- Ba2TlTaO6 [Fm-3m]: DFT-HSE06 calculated smallest direct gap 4.179 eV
- Ti2WSi6 [C222]: DFT-r2SCAN density 6.039 g/cm³, mean distance to the nearest neighbour 2.534 Å, lattice constant a 4.686 Å, lattice constant b 8.113 Å, lattice constant c 6.483 Å, mean distance from the Ti site to its 10 nearest neighbours 2.646 Å
- YPt2Al3 [P6/mmm]: MACE-MPA-0 (machine-learned potential) formation energy -1.03 eV/atom
- YSc2Cu3O6 [C2/m]: DFT-r2SCAN (remark: doubtful) mean electron effective mass 0.70 m_e
- CdY3N [Pmmm]: HSE12s calculated band gap 0.00 eV
- KRb2Cu3P2 [R-3m]: r²SCAN+rVV10 calculated smallest direct gap 1.574 eV
- LaRhAl4Si2 [P4/mmm]: PET-OMat-S (machine-learned potential) formation energy -0.63 eV/atom
- MnPt2Ni9 [P-3m1]: AM05 (remark: doubtful: it includes the strain energy of another functional's geometry) formation energy -0.06 eV/atom
- LaAuCuGa [R3m]: DFT-PBEsol bulk modulus 87 GPa
- RbSrCO3F [P-6m2], on the lattice of KSrCO3F: DFT-PBEsol calculated smallest direct gap 4.312 eV
- In2GaBAs4 [Pmm2]: HSEsol hole mass (harmonic mean over directions) 0.105 m_e
- LuInSe2 [R3m]: DFT-PBEsol bulk modulus 43 GPa
- Mo2IrSi3 [P4/mmm], +2% biaxial strain in the (110) plane: LDA (VWN) density of states within about 0.2 eV of the Fermi level 0.649 states/eV per atom
- Ba3Ti2O7 [Fmm2], -2.25% uniaxial strain along [010], other dimensions held: DFT-r2SCAN calculated smallest direct gap 2.918 eV
- LiAuP2 [Cm]: MACE-MPA-0 (machine-learned potential) formation energy -0.32 eV/atom
- MgPd2Sn [Fm-3m]: PBEsol+D3(BJ)-ATM density of states within about 0.2 eV of the Fermi level 0.342 states/eV per atom, mean Fermi velocity 9.903 10⁵ m/s
- GaSiO3 [P-31m], +2.25% shear strain between [0001] and [11-20]: DFT-PBEsol calculated band gap 3.74 eV
- Sc2O2S [P-3m1]: LAK formation energy -3.36 eV/atom; vs expt.: Sc2O2S (hexagonal, P63/mmc): formation enthalpy = -1828 kJ/mol (298 K)
- Zr2AlN [R-3m]: DFT-PBEsol volume 16.1 Å³/atom
- RbLi2YCl6 [R-3], at 6 GPa: DFT-PBEsol static dielectric constant 6.8
- Cd3Zn2Sn [P4/mmm]: PET-MAD-S 1.6 (machine-learned potential) lowest optical phonon at the zone centre (negative if imaginary) -38.05 cm⁻¹
- MgBeZn2Te4 [P3m1]: DFT-HSE06 calculated band gap 2.61 eV
- YScCu2O4 [P-3m1]: MACE-MPA-0+D3(BJ) (machine-learned potential) volume 14.1 Å³/atom
- GeSi5C6 [P-4m2], on the lattice of SnSi5C6: TASK calculated band gap 2.01 eV
- Ca4SrO5 [I4/m]: DFT-PBEsol (remark: doubtful) mean electron effective mass 0.55 m_e
- Cu2Ga2Se3Te [C2], +1.2% shear strain between [100] and [010]: DD-r²SCANH+SOC calculated band gap 1.14 eV
- perovskite KZnF3: DFT-HSE06 calculated band gap 6.25 eV
- In6P3BiSb2 [P3m1]: DFT-r2SCAN (remark: without LO-TO splitting) highest zone-center phonon frequency 310 cm-1
- Ta2GeB [P63/mmc]: PET-OMat-S (machine-learned potential) elastic constant C44 162.2 GPa, Poisson's ratio (Hill average) 0.262, longitudinal speed of sound in a polycrystal 5.129 km/s, transverse speed of sound in a polycrystal 2.915 km/s, elastic Debye temperature 392.3 K
- TiAs2S6 [R3], -1.5% biaxial strain in the (0001) plane: DFT-r2SCAN calculated band gap 1.45 eV
- SnW4S3Se7 [P3m1], on the lattice of SnPt4S3Se7: DFT-r2SCAN density of states within about 0.4 eV of the Fermi level 0.540 states/eV per atom
- BiSb3Se2Te4 [R3m]: HSE06+D3(BJ) calculated band gap 0.39 eV